compound & space group & functional & theoretical minimum direct band gap [eV] & theoretical band gap with SOC [eV] \\
\hline
KNa2Ag3Cl6 & C2/m, monoclinic & HSE06 & 4.08 & 3.91 \\